Compound  Case  Theory  d(Ru–O) at the transition state for the bond being cleaved [Å]  Magnitude of the imaginary frequency at the transition state in the rigid-slab approximation [cm-1]  net Bader charge of the adsorbate at the transition state [e]  ZPE correction to Ea,fwd [eV]
reaction Ru(acac)2(CO)2* → Ru(acac)(CO)2* + acac* on Al-terminated RuAl(100) precovered with 2.5 CH3 per nm²  1.61 nm² cell, acac: acetylacetonate  rev-vdW-DF2  3.01  69  -2.80  -0.05
elementary step RuOF4* → RuF4* + O* on H-covered Ru(0001) with 11.8 preadsorbed H atoms per nm²  supercell area of 1.02 nm²  rev-vdW-DF2  2.59  95  -1.61  -0.03